Computed values

Calculations on a (001) slab of monoclinic Bi2Te3 (bismuth telluride) [C2/m, No. 12] (terminated by 2 Te over Bi, from the bulk band edges) with hybrid DFT (HSE06) yield an electron affinity of 4.77 eV. As measured, Bi2Te3 (R-3m) has an electron affinity of 5.2 eV.